We ran DFT (PBE) on CuZnAs [P4/nmm] and found that its crystal density is 7.06 g/cm³, its energy relative to competing phases is 90 meV atom⁻¹, its energy of cohesion is 2.56 eV per atom and its density of states at the Fermi energy is 0.316 per eV per atom.
When Cs3Cd2As2F13 [C2/m, No. 12] is calculated with DFT (r2SCAN), the formation energy from the elements is -2.58 eV per atom.